Simulation summary

* shimazakiite-4O (Ca₂B₂O₅): HSE06 hybrid DFT calculated E_g (direct) 6.67 eV
* intermetallic MgAuZn [Cmcm, orthorhombic]: r²SCAN+rVV10 elongation of the equilibrium crystal habit 1, Wulff shape flatness 1.234, Wulff area fraction of the main facet family 37 %, ⟨γ⟩_Wulff 1.15 J/m², nanoparticle formation energy (size 5 nm) -0.241 eV/atom, degree of sphericity of the equilibrium crystal habit 0.94
* ordered Hf₀.₂₅Zr₀.₇₅N(201) surface [Cmmm, orthorhombic]: the study of adsorption in HSE06+D4 (starting from r²SCAN's structures) adsorption energy of hydrogen from HSE06 with the D4 dispersion correction -0.46 eV, adsorption energy of chlorine from HSE06 with the D4 dispersion correction -2.57 eV, ΔE_H* − ΔE_Cl* at the HSE06-D4 level 2.11 eV
* Cu₂HgSnTe₃S(110) surface [Cm, monoclinic]: r²SCAN+rVV10 surface energy γ 0.46 J/m²
* LiSO₃F [C2/m, monoclinic]: r2SCAN meta-GGA magnetic moment 0.00 Bohr magnetons per atom
* scandium telluride Sc₈Te [P6̄2m, hexagonal]: r²SCAN+rVV10 volume per atom 24.2 Å³/atom
* Cu₂BeSiTe₄ [I4̄, tetragonal]: the study of doping limits (r²SCAN, against HSE06's band edges) p-type Fermi level limit above E_v -0.16 eV, n-type doping limit below the conduction band minimum 0.79 eV, lower of the n-type and p-type doping limits -0.16 eV
* KPt2In2 [I4/mmm]: r²SCAN+rVV10 ρ 9.44 g/cm3, cohesive energy 4.12 eV/atom, total DOS at the Fermi energy 0.501 per eV per atom
* HfZrAs [Pnnm], (100) surface, slab: large: r2SCAN meta-GGA energy of hydrogen adsorption with the regularized-restored SCAN (r²SCAN) functional -1.37 eV, r²SCAN adsorption energy of OH -2.859 eV, r2SCAN adsorption energy of H relative to that of OH 1.49 eV
* magnesium vanadium oxide MgV₃O₆ [P1, triclinic]: r²SCAN+U bulk elastic modulus 103 GPa
* CaGeO3 [P21/c]: HSE06 hybrid DFT calculated E_g 5.16 eV
* strontium yttrium fluoride SrYF₅ [C2/c, monoclinic], (010) surface plane: r2SCAN meta-GGA surface energy γ 0.55 J/m²